Computed values

Compound & System & Theory & Remark & C_Q(¹¹⁵In) [MHz] \\
\hline
non-crystalline InGaZnO$_{4}$ formed by cooling at 3 kelvin per picosecond & In atom (bonded to 5 O; to 6 O without the defect; 2.96 Å from the defect) at interstitial H (charge +1; as a hydroxyl; nearest metals Ga at 2.5 Å, Ga at 2.5 Å, In at 2.7 Å, In at 2.7 Å and In at 3.0 Å) & LAK on r²SCAN geometries & such values missed their lab check, which had only other elements; a learned potential made the glass & -304 \\